Calculated properties

IrCu [P-6m2]
functional: vdW-DF-C09
mean density of states in a window of roughly ±0.4 eV centred on EF: 1.087 states/eV per atom

W2C [Pbcn], neutral C interstitial, 24-atom cell
functional: LDA
mean density of states in a window of roughly ±0.4 eV centred on EF: 0.489 states/eV per atom